First-principles data

Li<sub>8</sub>Mn<sub>3</sub>Sn<sub>4</sub>O<sub>15</sub> (lithium manganese tin oxide) (Cm, No. 8) was studied in r2SCAN+U, where its largest atomic magnetic moment equals 3.91 μB, its saturation magnetization equals 0.00 T and its energy change from FM to the most stable non-FM ordering equals -203 meV per magnetic atom. Ag2PtZrO5 (P4/mcc) was studied in DFT-r2SCAN, where its volume per atom equals 13.6 Å³/atom. Within r2SCAN+rVV10, HfZnP (hafnium zinc phosphide) (P4/nmm, No. 129) is found to have a volume per atom of 17.5 Å³/atom. Ti<sub>2</sub>Ga<sub>2</sub>N (titanium gallium nitride) (P2<sub>1</sub>/m, No. 11) was studied in DFT-r2SCAN, where its mass density equals 5.84 g/cm^3, its decomposition energy ΔE<sub>d</sub> (compound minus competing phases) equals 111 meV/atom, its cohesive energy equals 4.94 eV per atom and its density of states at the Fermi level equals 0.48 per eV per atom.